DFT results

Formula, Space group, Case, Functional, Remark, Result, experiment
YSeF, "P-6m2, no. 187", -, vdW-DF-cx, doubtful: it includes the strain energy of another functional's geometry, ΔE_f -3.1 eV per atom, -
Ba2IrCuO6, I4/m, -, r2SCAN meta-GGA, not the ground state, unit cell dimension a 5.553 Å; lattice constant c 8.618 Å, -
Fe2Pt, I41/amd, "(001) surface, 22.6 Å film", DFT (PBEsol), -, work function 5.0 eV, -
MgLa2RhO6, P21/c, "(010) surface, 11.2 Å film", r2SCAN meta-GGA, -, ionization potential (IP) 5.1 eV, -
MgCoF4, "Cmmm, no. 65", "O on the F site (next to 1 Co and 2 Mg), +1% equibiaxial strain parallel to (001), a {001} plane of the underlying tetragonal lattice, O doping level 12.5%", HISS, doubtful, calculated width of the largest electronic gap close to E_F 3.820 eV, -
Rh2O3(II)-type Ga2O3, -, -, TM, -, calculated bandgap energy 2.7 eV, "Ga2O3 (β, C2/m): band gap 4.8 eV (298 K)"
ScBi3S6, P21/m, "(001) surface, 11.0 Å film", PET-OMAD-S+D3(BJ) (machine-learned potential), -, surface formation energy 0.7 J/m^2, -
LiCuZnHfS4, "P222, no. 16", -, vdW-DF3-opt2, -, ΔE_f -1.1 eV per atom, -
ordered CsSrAs0.5Sb0.5, "P4mm, no. 99", "neutral Cs on the Sr site, 24-atom supercell", HSE06 hybrid DFT, -, net spin magnetization integrated over the cell 1 μ_B; largest local spin magnetic moment μ_spin 0.195 μ_B, -
CsAsF4, "C2, no. 5", -, DFT (PBEsol), -, ΔE_f -2.4 eV per atom, -
LuFeNO, "P4/mmm, no. 123", "(110) facet, film 9.2 angstroms in thickness", PBEsol+DMFT, -, largest lasting magnetic moment of any d shell in the paramagnetic regime 3.803 μ_B; largest instantaneous d-shell magnetic moment 3.834 μ_B, -
Y2ScCu3, "P4/mmm, no. 123", "neutral vacancy on the Sc sublattice, 24-atom supercell", r2SCAN meta-GGA, -, N(E) within ~0.4 eV of E_F 0.702 states/eV per atom, -
Ta8Nb, I4/mmm, -, HSE06 hybrid DFT, -, N(E) within ~0.4 eV of E_F 1.113 states/eV per atom, -
Pb2TaRuO6, "R-3, no. 148", "(11-20) facet, film 5.6 angstroms in thickness", DFT (PBEsol), -, largest local spin magnetic moment μ_spin 0.499 μ_B, -
RuIr2NiAl4, "P4mm, no. 99", -, r2SCAN+rVV10, -, ΔE_f -0.9 eV per atom, -
W2VReS8, Pmm2, "Br substituting for S (site 4 of 4), 1 in 16", rev-vdW-DF2, -, calculated width of the largest electronic gap close to E_F 0.383 eV; calculated gap between the highest occupied and lowest unoccupied levels 0.000 eV, -
Sc3Si5, "P1, no. 1", "neutral vacancy on the Si sublattice (6-fold site), Si-rich case, periodic cell with 32 atoms", r2SCAN+D3(BJ), -, defect formation enthalpy ΔH_f 1.2 eV, -
Ag3Cu2Al3, "P3m1, no. 156", "neutral Al on the Cu site (next to 3 Ag and 9 Cu), 32-atom supercell", r2SCAN meta-GGA, -, N(E) within ~0.4 eV of E_F 0.290 states/eV per atom, -
V15W, "Cmmm, no. 65", "neutral vacancy on the vanadium sublattice (site 1 of 7), 32-atom supercell", HISS, -, N(E) within ~0.4 eV of E_F 1.101 states/eV per atom, -
YCo2Si2, "I4/mmm, no. 139", -, optB88-vdW, -, N(E) within ~0.4 eV of E_F 0.629 states/eV per atom, -
GaSb, "R-3m, no. 166", -, TASK, -, "calculated direct gap E_g,dir 0.615 eV", "GaSb (zinc-blende, F-43m): band gap 0.68 eV (direct)"
Ti2NbZn3, P4/mmm, "(110) surface, 7.9 Å film", r2SCAN meta-GGA, -, N(E) within ~0.2 eV of E_F 1.067 states/eV per atom, -
Zr2In9, "P-3, no. 147", "neutral vacancy on the Zr sublattice, 33-atom supercell", DFT-LDA, -, N(E) within ~0.4 eV of E_F 0.432 states/eV per atom, -
Sc2In3N5, R3m, "neutral In vacancy (site 1 of 3), 30-atom cell", r2SCAN+D3(BJ)-ATM, -, calculated width of the largest electronic gap close to E_F 0.454 eV; calculated gap between the highest occupied and lowest unoccupied levels 0.454 eV, -